First-principles data

When a (001)-oriented surface of SrOsO3 [C2/m, no. 12] (16.4 Å film) is calculated with r2SCAN meta-GGA, the specific surface energy is 0.9 J m-2. When indium substituting for antimony (5-fold site) in stibnite Sb2S3 [Pnma, no. 62] (1 in 16) is calculated with B3PW91, the calculated largest spacing between adjacent energy levels near the Fermi level is 2.029 eV and the calculated highest occupied to lowest unoccupied eigenvalue gap is 2.029 eV. In experiments on undoped Sb2S3 (Pnma), the band gap is 1.78 eV (direct). We ran optPBE-vdW on aluminum substituting for tin in Pd9CuSn2 [P4/mmm, no. 123] (1 in 4) and found that its electronic density of states near the Fermi level (within about 0.4 eV) is 0.840 states/eV per atom. When a (001)-oriented surface of CoVO4 [C2/m, no. 12] (11.8 Å film) is calculated with HSE06 hybrid DFT, the ionization potential is 7.5 eV. We ran HSEsol on Zn4Al3 [P63/m] and found that its electronic density of states near the Fermi level (within about 0.4 eV) is 0.299 states/eV per atom. We ran r2SCAN meta-GGA on a neutral missing zinc atom (site 1 of 4) in Cd4Zn4Se7Te [Pmm2, no. 25] (32-atom cell) and found that its calculated largest spacing between adjacent energy levels near the Fermi level is 1.390 eV and its calculated highest occupied to lowest unoccupied eigenvalue gap is 0.000 eV. We ran DFT-LDA on strontium substituting for indium in CuAl2-type AgIn2 (1 in 16) and found that its electronic density of states near the Fermi level (within about 0.4 eV) is 0.386 states/eV per atom. When the (010) surface of Pb2CdS2Se [P1] (8.4 Å film) is calculated with GGA-PBEsol, the ionization potential is 4.8 eV. When Fe substituting for Ag (site 2 of 2) in Ag3PSe4 [Pmn21] (1 in 12) is calculated with HLE17, the calculated highest occupied to lowest unoccupied eigenvalue gap is 0.309 eV. We ran HSE06 hybrid DFT on a (100)-oriented surface of FeIr2Pt [I-4m2, no. 119] (3.8 Å film) and found that its net spin moment is 1.1 Bohr magnetons per atom. When a (100)-oriented surface of FeIr2Rh [I4/mmm, no. 139] (7.6 Å film) is calculated with r2SCAN meta-GGA, the specific surface energy is 2.9 J m-2. When AgAu3Hg4SeS3 [P1, no. 1] is calculated with GGA-PBEsol, the mass per unit volume is 9.614 g/cc, the average nearest-neighbor distance is 2.376 Å, the length of lattice vector a is 6.255 Å, the b-axis lattice constant is 7.036 Å, the cell parameter along the c axis is 7.176 Å and the average distance from S to its 3 nearest neighbors is 2.361 Å. When a neutral missing ruthenium atom in Nb3Ru [P4/mmm, no. 123] (32-atom cell, Ru-rich) is calculated with MS-PBEl (remark: doubtful: it includes the strain energy of another functional's geometry), the formation energy is 3.6 eV. When hafnium substituting for niobium in fergusonite LaNbO4 [C2/c, no. 15] (1 in 4) is calculated with r²SCAN+D3(BJ), the substitution energy is 0.9 eV. When La2Sc2N2O3 [Cm, no. 8] is calculated with HSE06 hybrid DFT, the mass per unit volume is 5.197 g/cc, the average nearest-neighbor distance is 2.182 Å, the length of lattice vector a is 11.33 Å, the b-axis lattice constant is 3.340 Å, the cell parameter along the c axis is 8.919 Å and the conventional unit cell angle β is 122.9 °. We ran TASK on a (11-20)-oriented surface of RbAu3Si [R3m, no. 160] (13.6 Å film) and found that its electron work function is 2.9 eV.